Formula & Space group & Method & Density of states within about 0.4 eV of the Fermi level [states/eV per atom] \\
\hline
Pd$_{5}$Sr & #191 & r²SCAN & 0.814 \\